Computed values

wurtzite GaN (P63mc), Ga-site Ir (Ir_{Ga}), charge +2, atom: Ga with 4 N at 1.92 to 2.02 Å, 3.2 Å from the defect by PBEsol ΔSCF on r2SCAN geometries (remark: such values missed their lab check, which had only other elements) → core-level Ga 2p binding-energy shift (relative to the perfect crystal) 0.81 eV
commensurately strained Al0.25Ga0.75N on (0001) GaN, Ga atom (bonded to 3 N at 1.86 to 1.87 Å; 2.4 Å from the defect's centre; 6.0 Å into the GaN from the interface at the Ga face (0001) of GaN) at an N vacancy (charge +3; 6.2 Å into the GaN from the interface at the N face (000-1) of GaN) in a stack by PBEsol ΔSCF on HSE06 geometries (remark: atoms' shifts narrowly missed their lab check; one small model of the interface; the alloy is an ordered stand-in; a final state kept from drawing electrons into an empty level) → core-level Ga 2p binding-energy shift (relative to the same atom without the defect) 1.70 eV, initial-state part of the Ga 2p shift (relative to the same atom without the defect) 1.93 eV, final-state (screening) part of the Ga 2p shift (relative to the same atom without the defect) -0.23 eV
amorphous Ga-Zn mixed oxide with a molar Ga-to-Zn ratio of 2:1, Ga atom (with a share of the trapped electrons; neighbours O at 1.88, 1.92 and 2.06 Å; nearest metal Zn at 2.41 Å; 2.23 Å from the defect) at an O vacancy (charge 0; the missing O was bonded to 2 Ga and 2 Zn; nearest metals Zn at 2.1 Å, Ga at 2.2 Å, Ga at 2.2 Å, Zn at 2.3 Å and Ga at 3.5 Å) by HSE06 ΔSCF on r2SCAN geometries (remark: not checked against measurements; a learned potential made the glass) → core-level Ga 2p binding-energy shift (relative to its element's mean in the defect-free film) -0.87 eV
zincblende GaP (F-43m), Ga-site Y (Y_{Ga}), charge 0, atom: Ga with 4 P at 2.36 Å, 5.4 Å from the defect by r2SCAN ΔSCF (remark: such values missed their lab check, which had only other elements; one k-point can split like atoms by about 0.3 eV) → core-level Ga 2p binding-energy shift (relative to the perfect crystal) 0.02 eV, initial-state part of the Ga 2p shift (relative to the perfect crystal) 0.02 eV, final-state (screening) part of the Ga 2p shift (relative to the perfect crystal) 0.00 eV
Al0.25Ga0.75N(0001) with an overlayer of Al2O3, Ga atom (bonded to 1 O at 1.84 Å and 3 N at 1.94 Å; bonded to the added O; 1.1 Å into the Al0.25Ga0.75N from the interface at the Ga face (0001) of Al0.25Ga0.75N) at a Ga dangling bond (backed by three N) with added OH (charge 0; 0.3 Å into the amorphous Al2O3 from the interface at the Ga face (0001) of Al0.25Ga0.75N) in a stack by PBEsol ΔSCF on HSE06 geometries (remark: atoms' shifts narrowly missed their lab check; one small model of the interface; the glass has partly ordered) → core-level Ga 2p binding-energy shift (relative to the same atom without the defect) 0.39 eV, initial-state part of the Ga 2p shift (relative to the same atom without the defect) 0.15 eV, final-state (screening) part of the Ga 2p shift (relative to the same atom without the defect) 0.24 eV
amorphous In-Ga mixed oxide with a molar In-to-Ga ratio of 1:1, Ga atom (with a share of the trapped electrons; neighbours O at 1.83, 1.85 and 1.94 Å; nearest metal In at 2.57 Å; 1.59 Å from the defect) at an O vacancy (charge 0; the missing O was bonded to 1 In and 2 Ga; nearest metals In at 1.3 Å, Ga at 1.6 Å, In at 3.5 Å, Ga at 3.5 Å and Ga at 3.5 Å) by r2SCAN ΔSCF (remark: not checked against measurements; a learned potential made the glass; includes a lasting rearrangement of the glass) → core-level Ga 2p binding-energy shift (relative to its element's mean in the defect-free film) -0.31 eV
amorphous Ga-Zn mixed oxide with a molar Ga-to-Zn ratio of 1:1, Ga atom (with a share of the trapped electrons; neighbours O at 1.82, 1.87 and 1.99 Å; nearest metal Zn at 2.62 Å; 1.5 Å from the defect) at an O vacancy with one H 2.2 Å away (charge -1; as H on metal; the missing O was bonded to 1 Ga and 3 Zn; the metals nearest to the vacant site are Ga at 1.5 Å, Zn at 1.7 Å, Zn at 1.8 Å, Zn at 2.0 Å and Ga at 3.3 Å) by LAK ΔSCF on r2SCAN geometries (remark: not checked against measurements; a learned potential made the glass; metals trap two of the electrons; without the cell's charged background, about 0.2 eV higher per unit of positive charge) → core-level Ga 2p binding-energy shift (relative to its element's mean in the defect-free film) -0.53 eV
amorphous In-Ga-Zn-O (In:Ga:Zn = 2:3:1), Ga atom (neighbours O at 1.83, 1.84 and 1.85 Å; H at 1.62 Å; nearest metal Ga at 3.19 Å; 1.62 Å from the defect) at an O vacancy holding one H (charge +1; as H on metal; the missing O was bonded to 2 In and 2 Ga; nearest metals Ga at 1.9 Å, In at 2.3 Å, Ga at 2.5 Å, In at 2.8 Å and Ga at 3.6 Å) by r2SCAN ΔSCF (remark: not checked against measurements; a learned potential made the glass; without the cell's charged background, about 0.2 eV higher per unit of positive charge) → core-level Ga 2p binding-energy shift (relative to its element's mean in the defect-free film) -0.21 eV